| Formula | Space group | System | Theory | Remark | Result |
|---|---|---|---|---|---|
| heavily S-doped GaAlAs₂ (P-4m2) with 1.56% substitution on the As sublattice (3.4×10²⁰ cm⁻³) | - | ordered alloy, periodic array of neutral dopants, at the undoped r2SCAN lattice, no spin-orbit coupling | TASK on r2SCAN geometries | not checked against measurements | electron Fermi energy (EF − Ec) from the unperturbed host band structure at the same carrier concentration 0.369 eV; DOS at the Fermi level in the rigid-band approximation (undoped host, same electron density) 2.9e+21 per eV per cm³ |
| gas-phase SiCl₂(CH₃)(N(CH₃)₂) + HCl ⟶ SiCl₃N(CH₃)₂ + CH₄ | - | - | ωB97M-V//ωB97X-D3(BJ) | - | ΔrH(298 K) -81.5 kJ mol⁻¹; reaction free energy ΔG at 100 °C and 1 bar -78.2 kJ mol⁻¹; reaction free energy ΔG at 200 °C and 1 bar -77.1 kJ mol⁻¹; reaction free energy ΔG at 300 °C and 1 bar -75.7 kJ mol⁻¹; reaction free energy ΔG at 400 °C and 1 bar -74.2 kJ mol⁻¹ |
| bare Cu(111) | - | band of the symmetric Ru-O stretch of O bonded to three Cu and Ru (mixed with the antisymmetric Cu-O stretch of O bonded to three Cu and Ru; one mode per cell) at the reacting site after the step RuO4 → RuO3* + O*, 0.9 nm² cell | PBEsol | such values missed their lab check in r2SCAN+rVV10; the product may have lower forms | harmonic vibrational frequency 579 cm⁻¹ |
| amorphous Ga2O3 | - | O atom (bonded to 3 Ga; 3.80 Å from the defect) at an O vacancy (charge +2; the missing O was bonded to 4 Ga; nearest metals Ga at 2.0 Å, Ga at 2.1 Å, Ga at 2.5 Å, Ga at 2.7 Å and Ga at 3.1 Å) | r²SCAN | not checked against measurements; a learned potential made the glass; without the cell's charged background, about 0.2 eV higher per unit of positive charge; with the core hole its sign may differ | initial-state O 1s core-level binding energy shift relative to the O average in the defect-free film 0.38 eV; O 1s BE shift (initial state only, same atom, defective minus pristine) 0.36 eV |
| wurtzite GaN | P63mc | Zn on Ga's site next to a vacancy of Ga, net spin 2 μB at charge 0 and 3 μB at charge -1, in a metastable form at charge 0 | HISS | the same atoms are lower as another defect; may be a broken-symmetry spin state; the spin is unsure | configuration-coordinate difference ΔQ between the q = 0 and q = -1 equilibrium geometries 1.92 amu^½ Å; maximum ionic displacement between the 0 and -1 charge states 0.16 Å |
| Al₂O₃ | - | lattice Al atom given an initial recoil energy, corundum structure, bonded to 6 O, 190-atom cell at 0 K, kicked along [0.22 -0.47 0.25 1], 41° from pointing at a bonded neighbour, on a line that passes 0.7 Å from the Al atom 2.6 Å ahead, one trajectory after a recoil of 39.1 eV | r2SCAN molecular dynamics | - | distance between the recoiling atom and its original site 36.32 fs into the recoil 1.78 Å; distance between the recoiling atom and its original site 54.84 fs into the recoil 1.81 Å; distance between the recoiling atom and its original site 80.67 fs into the recoil 1.66 Å; distance between the recoiling atom and its original site 120.81 fs into the recoil 1.13 Å; distance between the recoiling atom and its original site 182.57 fs into the recoil 0.19 Å; distance between the recoiling atom and its original site 271.43 fs into the recoil 0.37 Å |
| amorphous InGaZnO_x (In/Ga/Zn molar ratio 5/1/6) | - | In atom (bonded to 6 O; 3.94 Å from the defect) at an O vacancy holding one H (charge -1; as H on metal; the missing O was bonded to 4 Zn; nearest metals Zn at 1.8 Å, Zn at 1.9 Å, Zn at 2.1 Å, Zn at 2.1 Å and Ga at 3.5 Å) | HSE06 on r2SCAN geometries | such values missed their lab check, which had only other elements; a learned potential made the glass; it may ionize in a larger cell; metals trap two of the electrons, and in HSE06 such forms are almost never as stable as charge +1 | ¹¹⁵In nuclear quadrupole coupling constant (C_Q) 153 MHz |
| MgAl₂O₄ spinel | - | Liᵢ defect | DD-RSH-CAM | - | shortest Li–Mg separation, defect charge +1 2.03 Å |
| rutile GeO₂ | - | W_Ge defect, charge +1, spin 1/2, about D2h symmetry, nucleus: O with 1 W at 1.92 Å and 2 Ge at 1.92 Å, 1.92 Å from the atom with the most spin, mean of 2 alike | DD-PBE0 on HSE06 geometries | - | isotropic ¹⁷O HFCC 2.22 MHz; anisotropic ¹⁷O hyperfine coupling constant b (A∥ = a + 2b) 1.19 MHz; ¹⁷O nuclear quadrupole coupling e²Qq/h 4.83 MHz; atomic spin population (Voronoi partitioning) -0.001 electrons |
| gas-phase silyl-transfer TS leading from the reactants SiF₄ and SiHCl₃ to the products SiCl₃SiF₃ and HF | - | singlet path | ωB97X-D3(BJ) | - | Si···F separation in the bond undergoing cleavage 1.86 Å; Si-F Mayer bond order (breaking bond) 0.62; H···Si separation in the bond undergoing cleavage 1.84 Å; H-Si Mayer bond order (breaking bond) 0.32; d(Si–Si) of the forming bond 2.60 Å; MBO of the forming Si–Si bond 0.57 |
| amorphous InGaZnO_x (In/Ga/Zn molar ratio 3/2/1) | - | Ga atom (neighbours O at 1.85, 1.91, 2.04 and 2.09 Å; H at 1.62 Å; nearest metal In at 3.07 Å; 1.62 Å from the defect) at an O vacancy holding one H (charge -1; as H on metal; the missing O was bonded to 2 In and 1 Ga; nearest metals Ga at 1.9 Å, In at 2.3 Å, In at 2.3 Å, In at 3.3 Å and In at 3.5 Å) | LAK on r2SCAN geometries | such values missed their lab check; a learned potential made the glass; it may ionize in a larger cell; metals trap two of the electrons, and in HSE06 such forms are almost never as stable as charge +1 | C_Q (e²qQ/h) of ⁷¹Ga -27.9 MHz; quadrupolar asymmetry 0.25 |
| cubic Y₂O₃ | Ia-3 | V_Y-N_O, charge 0, spin 1, on the Y site with 6 O at a mean 2.28 Å, about C1 symmetry, nucleus: O with 4 Y at 2.29 to 2.31 Å, 3.06 Å from the atom with the most spin | HSE06 | - | ¹⁷O principal hyperfine coupling constant (smallest in magnitude) -0.61 MHz; intermediate-magnitude principal value of the ¹⁷O hyperfine tensor -0.64 MHz; ¹⁷O A-tensor eigenvalue of largest magnitude -4.59 MHz; core-polarization contribution to the ¹⁷O isotropic hyperfine coupling constant 0.88 MHz |
| ZrSiO₄ in the amorphous state | - | reaction Zr-O + NH3 → Zr-NH2 + H-O of one molecule with one Zr-O bond, at one 1.98 Å bond picked for a low transition state, with the attacked Zr bonded to 6 O, and the leaving O to 2 Zr at an angle of 103° to the bond | r2SCAN+rVV10 | a learned potential made the glass; other bonds change too | ΔZPE of the pre-reaction complex (vs. free molecule + bare glass) 0.12 eV |
| the aqueous cleavage of the Si-N bond of Si(NH2)F2-N(SiH3)2 (a cluster model of silicon nitride) by H2PO4⁻ | - | 3 further explicit waters, etchant at 1 mol/L, associative path | ωB97M-V/C-PCM//B3LYP-D4 | this method missed its lab check; in ωB97M-V/SMD it lies below a neighboring minimum, so is no barrier from that side | ΔG‡ of TS4 (H transfer) measured from the separated reactants at 25 °C -41.4 kJ mol⁻¹ |
| gas-phase addition of BCl₃ to Ta((CH₃)₃CN)(N(CH₃)₂)3 giving Ta(BCl₂NC(CH₃)₃)(N(CH₃)₂)3Cl | - | - | transition-state theory with Eckart tunneling on ωB97M-V//ωB97X-D3(BJ) | not checked against measurements; a lower saddle may exist; overstated, as the saddle lies below the reactants; may be far slower at low pressure | log10 of the per-collision reaction probability at 100 °C in the high-pressure limit -4.9; log10 of the per-collision reaction probability at 200 °C in the high-pressure limit -5.2; log10 of the per-collision reaction probability at 300 °C in the high-pressure limit -5.3; log10 of the per-collision reaction probability at 400 °C in the high-pressure limit -5.4 |
| SiH(OH)₂-NHSiH₃ + NH₄⁺/HF₂⁻ reaction in water (Si–N cleavage, silicon nitride cluster model) | - | 3 further explicit waters, etchant at 1 mol/L, its parts already together, associative path | ωB97M-V/C-PCM//B3LYP-D4 | this method missed its lab check; ωB97M-V's Si-N barriers are far below those from measured etch rates | free energy of activation ΔG_act (25 °C, max. rise from reactants or any prior minimum) 57.3 kJ mol⁻¹; log10 of the Eyring rate constant per bond (s⁻¹) at 25 °C and 1 M preassociated etchant 2.8 |
| Sc–N bond cleavage in ScCl₂(H₂O)-NHSc(OH)₂(H₂O) (a cluster model of ScN) by F⁻ in aqueous solution | - | 3 further explicit waters, etchant at 1 mol/L, a path on which the metal first binds the new group | PBE0-D3(BJ)/SMD//B3LYP-D4 | this method missed its lab check; the metal has fewer neighbors than in many solids, so may react far more easily than its film; the metal may hold too few waters; ωB97M-V's barriers on metals are below measured ones; forms with a further bridge, which can be much lower, were left out | free energy of activation ΔG_act (25 °C, max. rise from reactants or any prior minimum) 54.9 kJ mol⁻¹; log10 of the reaction rate per bond in 1/s from the Eyring equation at 25 °C with 1 M etchant 3.2 |
| aqueous hydrolysis by water of the Sn-O bond in the tin silicate cluster model SnF₃-OSi(OH)₃ | - | 3 further explicit waters, in pure water, hydrolysis | ωB97M-V/SMD//B3LYP-D4 | this method missed its lab check; the metal has fewer neighbors than in many solids, so may react far more easily than its film; the metal may hold too few waters; ωB97M-V's barriers on metals are below measured ones; forms with a further bridge, which can be much lower, were left out | free energy of activation ΔG_act (25 °C, max. rise from reactants or any prior minimum) 61.3 kJ mol⁻¹; per-bond log10 TST rate (rate in s⁻¹) in water alone at T = 25 °C 2.1 |
| bare GaAs(110) | - | surface As atom (bonded to 2 Ga, and to O of the adsorbate; 1.3 Å above the adsorbate-free surface's top heavy atom) beside intact adsorbed O3, coverage 0.74 per nm² | r2SCAN ΔSCF on r2SCAN+rVV10 geometries | its lab check passed, but had no case like this; at best metastable, as a reacted form is lower; a bond of the surface opens | As 3d5/2 core-level shift with respect to the substrate line 0.73 eV; ΔBE_initial(As 3d5/2) vs. substrate peak 0.40 eV; final-state contribution to the As 3d5/2 core-level shift relative to the substrate peak 0.33 eV |
| a-In-Zn-O (cation ratio In:Zn = 1:3) | - | O atom (neighbours Zn at 1.92 Å (which has 4 O), Zn at 1.93 Å (4 O), Zn at 1.97 Å (4 O), Zn at 1.97 Å (3 O); 2.5 Å from the defect) at an O vacancy with one H 2.4 Å away (charge -1; as H on metal; the missing O was bonded to 1 In and 3 Zn; the metals nearest to the vacant site are In at 1.7 Å, Zn at 1.8 Å, Zn at 2.0 Å, Zn at 2.3 Å and In at 3.3 Å) | r²SCAN | not checked against measurements; a learned potential made the glass; it may ionize in a larger cell; metals trap two of the electrons, and in HSE06 such forms are almost never as stable as charge +1; without the cell's charged background, about 0.2 eV higher per unit of positive charge; with the core hole its sign may differ | initial-state O 1s core-level binding energy shift relative to the O average in the defect-free film -0.51 eV; O 1s BE shift (initial state only, same atom, defective minus pristine) -0.68 eV |
| TiSi | Pnma | vacancy-assisted silver migration, on Ti's site, paired with a vacancy of Ti, axes b < c < a | optB86b-vdW on r2SCAN geometries | the same calculation in r2SCAN missed its lab check | activation energy for diffusion with a frozen-in vacancy concentration 2.79 eV |
| layered hexagonal (held flat) AlN with Mg on 8.33% of the cation sites and Hf on 8.33% of the cation sites | - | clamped to the wurtzite phase's (0001) plane at +2% biaxial strain, one quasi-random Al40Mg4Hf4N48 cell | HSE06 on r2SCAN+rVV10 geometries | not checked against measurements | total energy relative to the wurtzite-structure film 192.6 meV per formula unit |
| the aqueous cleavage of the Si-P bond of Si(OH)3-PH2 (a cluster model of phosphorus-doped silicon) by water | - | 3 further explicit waters, in pure water, associative path | r2SCAN-D4/SMD//B3LYP-D4 | this method missed its lab check | relative free energy of the product complex (PC) at 25 °C, with the sum of the isolated reactants set to zero -71.3 kJ mol⁻¹ |
| amorphous InGaZnO_x (In/Ga/Zn molar ratio 1/4/1) | - | O atom (bonded to 2 Ga and 1 Zn; 3.58 Å from the defect) at an O vacancy holding two H (charge 0; as two H on metals; the missing O was bonded to 3 Ga and 1 Zn; nearest metals Ga at 1.7 Å, Ga at 2.0 Å, Ga at 2.4 Å, Zn at 2.7 Å and Ga at 3.5 Å) | HSE06 on r2SCAN geometries | such values missed their lab check; a learned potential made the glass | electric quadrupole coupling constant C_Q of the O-17 nucleus -4.63 MHz |